substrate-free HfO2 film with a thickness of 7 cation layers, cut parallel to the (010) plane of the polar Pca21 crystal, polar axis c, bare by one-shot HSE06 on r²SCAN+rVV10 orbitals and geometries (remark: not checked against measurements) → surface energy (mean of both faces) 2.0 J/m^2, relative energy ΔE referenced to monoclinic P21/c bulk 534.9 meV per cation, parent bulk phase energy with the monoclinic (P21/c) bulk set to zero 71.9 meV per cation
T-phase (P42/nmc) ZrO2 (112) film with 8 layers of metal ions and vacuum on both sides, indexed on a 3.6 × 3.6 × 5.2 Å cell, with 1 H2O taken up on each face per 37 Å² cell by one-shot HSE06 on r²SCAN+rVV10 orbitals and geometries (remark: the same calculation in r2SCAN+rVV10 missed its lab check; it may have no barrier to the lower form; only metastable) → surface energy (mean of both faces, relative to the crystal and free H2O at 0 K) 0.6 J/m^2, integral adsorption energy per H2O, starting from the uncovered film (negative for exothermic uptake) -2.344 eV
substrate-free Hf0.5Zr0.5O2 film with a thickness of 12 cation layers, cut parallel to the (101) plane of the polar Pca21 crystal, polar axis c, Hf and Zr in alternate planes, with 3 H2O taken up on each face and 1 × (H⁺ taken off on the positive face and H⁺ added on the negative face) per 37 Å² cell by PBEsol on r²SCAN+rVV10 geometries (remark: not checked against measurements) → surface energy (mean of both faces, relative to the crystal and free H2O at 0 K) -0.2 J/m^2, formation energy relative to monoclinic P21/c bulk and gas-phase H2O at 0 K 19.0 meV per cation, parent bulk phase energy with the monoclinic (P21/c) bulk set to zero 55.2 meV per cation, H2O adsorption energy per cell relative to the bare film (negative = favorable) -9.808 eV